compound & symmetry & case & method & work function φ [eV] \\
\hline
TaAu5(100) surface & C2/m, no. 12 & film 6.0 angstroms in thickness & LDA & 4.68 \\
WIr(110) surface & P4/mmm, no. 123 & film 5.8 angstroms in thickness & HSE06 & 4.81 \\
SrPt2In3(110) surface & Cmcm, no. 63 & film 20.2 angstroms in thickness & r²SCAN & 2.40 \\
LaAu3Ge(010) surface & Cm, no. 8 & film 13.0 angstroms in thickness & v2-sregTM & 4.14 \\
CaAs2(010) surface & P21/m, no. 11 & film 7.5 angstroms in thickness & r²SCAN & 4.02 \\
Ba8CuGa2(001) surface & C2/m, no. 12 & film 15.0 angstroms in thickness & LDA & 0.61 \\
CaNiSi2 & - & (11-20) film, about 8 Å thick (on the ordered crystal's own axes), with Sr for the outermost Ca & PBEsol & 3.42 \\
Ti2FeIr(110) surface & P4/mmm, no. 123 & film 6.3 angstroms in thickness & PBEsol & 4.59 \\
Zr3TiMo2N6 & C2/m & (110) surface, 8.9 Å film & r2SCAN+D3(BJ) & 2.48 \\
Ir2O2F3 & - & (001) surface slab, ca. 11 Å thick, in the ordered crystal's own setting, outermost F sites occupied by Cl & PBEsol & 6.23 \\
LaYPt2(110) surface & Amm2, no. 38 & film 10.2 angstroms in thickness & r²SCAN & 3.05 \\
PtAuBi2(11-20) surface & R-3m, no. 166 & film 6.0 angstroms in thickness & PBEsol & 4.57 \\